Simulation summary

| crystal | symmetry | system | functional | result |
|---|---|---|---|---|
| AgHg2AlS4 | I-42m | - | DFT (r2SCAN) | m_e* 0.14 m0 |
| Hf2InC | R3m | - | DFT (r2SCAN) | D(E) averaged from about 0.2 eV below to about 0.2 eV above E_F 0.227 states/eV per atom; mean carrier speed at the Fermi energy 6.647 10⁵ m/s |
| In2Al2PAs3 | P3m1 | (10-10) plane strained biaxially by +2.4% | hybrid DFT (HSE06) | computed energy gap 1.10 eV |
| Li4Sr3SnGeN6 | Cm | - | hybrid DFT (HSE06) | D_calc 4.598 g/cm³; average nearest-neighbor distance 2.075 Å; lattice parameter a 6.146 Å; unit-cell parameter b 10.40 Å; c-axis lattice parameter 6.401 Å; ∠(a, c) of the conventional cell 92.72 deg |